Computed values

Within r2SCAN, Cs2Li2CuGaSe4 (C222, no. 21) is found to have a r2SCAN-calculated ε_inf of 4.70.